Crystal  Space group  Method  Calculated E$_{gap}$ [eV]
Ti2SiTe2  R-3m  optB86b-vdW  0.0
MgGaSiAs3  Cc  HSE06  1.2